Calculated properties

| crystal | system | theory | remark | log10 of the equilibrium fractional coverage by the intact molecule, ignoring reactions (250 °C) |
|---|---|---|---|---|
| pristine Ru(0001) | (2,4-dimethylpentadienyl)(ethylcyclopentadienyl)ruthenium adsorbed on a full inhibitor layer of butanal (bound by butanal → C4H7O* + ½ H2; 3.8 per nm²), at a gas pressure of 10 Pa, in a 1.57 nm² simulation cell | transition-state theory on r2SCAN+rVV10 | not checked against measurements; with estimated vibrations | -8.8 |
| amorphous SiO2 with 4.1 OH per nm² | tetrakis(dimethylamido)hafnium adsorbed on a full inhibitor layer of 1,3-dimethylimidazol-2-ylidene (bound by IMe + H* → C5H9N2*; 0.7 per nm²), 1.45 nm² cell, gas at 10 Pa | transition-state theory on HSE06-D3(BJ)//r2SCAN+rVV10 | not checked against measurements; one patch of a glass that a learned potential made; the slab has a lower form; with estimated vibrations | -6.6 |